We ran PBEsol on rutile RuO2 and found that its cell parameter a is 4.468 Å and its c is 3.092 Å. Experimentally, it has a = 4.51, c = 3.11 Å (tetragonal).
When a substitutional carbon impurity at the nitrogen site (next to 3 Ti and 3 Zr) in ZrTi2Cr2N5 (R3m, rhombohedral) (dopant: C, 6.67%) is calculated with PBEsol, the cell parameter a is 3.025 Å, the c is 36.05 Å, the average of the 6 shortest interatomic distances from the doping site is 2.163 Å and the ΔV_atom/V_atom is 0.584 %.
We ran PBE on TiVC2 (R-3m) and found that its cell parameter a is 2.993 Å, its c is 14.71 Å, its ρ is 5.360 g/cm^3, its mean nearest-neighbour (NN) spacing is 2.106 Å and its shortest interatomic distance d_min is 2.093 Å.
We ran r2SCAN on an atomically thin sheet of Ta2CS2 and found that its cell parameter a is 3.287 Å, its b lattice parameter is 5.695 Å, its mean nearest-neighbour (NN) spacing is 2.334 Å, its z_max − z_min of the atomic positions is 5.574 Å and its mean bond length at the Ta site for 6-fold coordination is 2.361 Å.
When Sb2SeTe2 (P1, triclinic) is calculated with PBE+D3(BJ), the cell parameter a is 4.189 Å, the b lattice parameter is 7.256 Å and the c is 10.08 Å.
When a substitutional carbon impurity at the nitrogen site (site 1 of 2) in beta-Si3N4 (P6_3/m, hexagonal) (dopant: C, 6.25%) is calculated with PBE, the cell parameter a is 7.747 Å, the c is 2.929 Å, the average of the 3 shortest interatomic distances from the doping site is 1.827 Å and the ΔV_atom/V_atom is 1.423 %.
We ran PBEsol on Zn substituting for In (site 2 of 2) in AgIn5Se8 (P-42m) (1 in 10) and found that its cell parameter a is 5.705 Å, its c is 11.76 Å, its average of the 4 shortest interatomic distances from the doping site is 2.472 Å and its ΔV_atom/V_atom is -1.831 %.
We ran rVV10 on Hf3TaSe7Te (P3m1) and found that its cell parameter a is 3.749 Å and its c is 25.25 Å.